[PET-OMAD-S (machine-learned potential)] CaZnPtGe2 (I-4m2): lowest zone-centre optic mode frequency (negative when imaginary) = 35.69 cm-1